Simulation summary

* ordered KMgAs0.5P0.5 (P4mm), 1/1 SL: evGW0@PBEsol computed Eg 2.43 eV
* ScTiZr6Cu4 (I4mm): vdW-DF-cx computed Eg 0.00 eV
* MgZn2C3N6 (C2/m): DD-RSH-CAM computed Eg 5.14 eV
* Ru2CuAl9 (P-3m1): HSE06 hybrid DFT computed Eg 0.00 eV